Within PBEsol, tetragonal DyCu2Si2 (space group I4/mmm) is found to have a mean atomic volume of 15.3 Å³/atom.
Within PET-OMat-S (machine-learned potential), In$_2$Pt$_3$ (space group P6$_3$/mmc) (uniaxial strain ε = -2% along [1$\bar{1}$00]) is found to have a mean atomic volume of 19.3 Å³/atom.